DFT results

Q: What does r2SCAN + transition-state theory with r2SCAN vibrations give for PtAl2 (Fm-3m) (0.2 at.% excess Pt) (remark: this method missed its lab check on diffusion in compounds; a lower path may exist)?
A: The E$_a$ of the net-transport (non-tracer) diffusivity of Pt at 300 °C is 2.58 eV, the log10 D_Pt (cm²/s) at 100 °C, net transport, not tracer is -38.1, the log10 D_Pt (cm²/s) at 300 °C, net transport, not tracer is -25.9, the log10 D_Pt (cm²/s) at 400 °C, net transport, not tracer is -22.5, the D$_0$ of Pt for net transport (not tracer diffusion) is 0.0006 cm²/s and the activation volume describing the pressure dependence of the net-transport, non-tracer diffusivity of Pt is 0.42 atomic volumes.

Task: estimate the r2SCAN + transition-state theory with r2SCAN vibrations result for diplatinum silicide (I4/mmm, No. 139) (stoichiometric composition) (remark: this method missed its lab check on diffusion in compounds; a lower path may exist).
Answer: local Arrhenius slope −k$_B$ ∂ln D/∂(1/T) at 300 °C for net-transport, non-tracer D of Pt within the basal plane 2.43 eV, base-10 logarithm of the in-plane (basal) diffusion coefficient of Pt for net transport rather than tracer motion, in cm²/s, at 100 °C -34.8, base-10 logarithm of the in-plane (basal) diffusion coefficient of Pt for net transport rather than tracer motion, in cm²/s, at 300 °C -23.4, base-10 logarithm of the in-plane (basal) diffusion coefficient of Pt for net transport rather than tracer motion, in cm²/s, at 400 °C -20.2, D$_0$ of Pt for net transport (not tracer), ⟂ c 0.01 cm²/s and V$_a$ of basal-plane D_Pt (net-transport diffusivity, not tracer) 0.76 atomic volumes